Simulation summary

crystal, space group, system, theory, result
NbMo2(010) slab, Fmmm, 4.5 Å film, DFT (PBE), DOS near EF (about ±0.2 eV) 1.052 states/eV per atom
D019 YAl3, P63/mmc, "Ga substituting for Al, 1 in 18", MACE-MPA-0 (machine-learned potential), substitution energy E_sub -0.12 eV